Computed values

crystal & case & functional & remark & result \\
\hline
amorphous Ga-Zn mixed oxide with a molar Ga-to-Zn ratio of 1:2 & O atom (neighbours Ga at 1.85 Å (which has 4 O), Zn at 1.89 Å (4 O), Zn at 1.93 Å (3 O); 3.22 Å from the defect) at an O vacancy holding one H (charge 0; as H on metal; the missing O was bonded to 1 Ga and 3 Zn; nearest metals Ga at 1.8 Å, Zn at 2.1 Å, Zn at 2.2 Å, Zn at 3.0 Å and Ga at 3.3 Å) & r2SCAN & not checked against measurements; a learned potential made the glass; this form is never the stable one in HSE06 & isotropic ¹⁷O hyperfine coupling -57.7 MHz; principal ¹⁷O hyperfine value (smallest in size) -48.1 MHz; principal ¹⁷O hyperfine value (middle in size) -48.2 MHz; principal ¹⁷O hyperfine value (largest in size) -76.9 MHz \\
bare (0001)-oriented ruthenium surface & Cl atom (bonded to Si) of intact adsorbed SiCl4, 0.99 nm⁻² coverage & r2SCAN+rVV10 & at best metastable, as a reacted form is lower & bond length Cl-Si 2.02 Å; height above the adsorbate-free surface's top heavy atom 5.4 Å \\
dissociation of adsorbed CH$_2$NH into adsorbed CH$_2$N and H on Mo/N-terminated β-Mo$_2$N(001) & - & optB88-vdW//rev-vdW-DF2 & not checked against measurements & reaction energy (each species adsorbed separately) 0.00 eV \\
amorphous In-Ga-Zn oxide (In:Ga:Zn = 4:2:3) & In atom (bonded to 5 O; to 6 O without the defect; 2.34 Å from the defect) at an O vacancy (charge +2; the missing O was bonded to 2 In and 1 Ga; nearest metals In at 2.3 Å, In at 2.3 Å, Ga at 2.4 Å, Zn at 2.6 Å and Zn at 3.4 Å) & r2SCAN & such values missed their lab check, which had only other elements; a learned potential made the glass & quadrupole coupling C_Q of ¹¹⁵In 247 MHz; field-gradient asymmetry η 0.09 \\
EtSH adsorbed on amorphous Al2O3 with 7.2 OH per nm² & undissociated, 0.90 molecules/nm² & r2SCAN+rVV10 & not checked against measurements; one small patch, and a learned potential made the glass; the surface is metastable, as it has a lower form & adsorption energy (negative if bound) -0.85 eV \\
model native oxide of Mo: a-MoO$_3$, 4.1 OH nm⁻² & reaction OH* + BuSH → SBu* + H2O (BuSH = butanethiol), A = 1.46 nm², P = 10 Pa & transition-state theory on optB88-vdW//r2SCAN+rVV10 & r2SCAN+rVV10 missed its lab check on sticking probabilities; one patch of a glass that a learned potential made; with estimated vibrations & log10 of the rate constant of the reaction from the adsorbed state in s⁻¹ (250 °C) 4.2 \\
amorphous Ga-Zn oxide (Ga:Zn = 5:1) & Ga atom (bonded to 5 O; 3.97 Å from the defect) at interstitial H (charge +1; as a hydroxyl; nearest metals Zn at 2.4 Å, Ga at 2.6 Å, Ga at 2.6 Å, Zn at 2.8 Å and Zn at 2.8 Å) & r2SCAN & such values missed their lab check; a learned potential made the glass & quadrupole coupling C_Q of ⁷¹Ga 23.2 MHz; field-gradient asymmetry η 0.35 \\
gas-phase dipolar dissociation e⁻ + PH$_2$(SiH$_3$) → PH$_2$⁻ + SiH$_3$⁺ + e⁻ & - & CCSD(T)//ωB97X-D3(BJ) & not checked against measurements & thermochemical threshold energy at 0 K 9.86 eV \\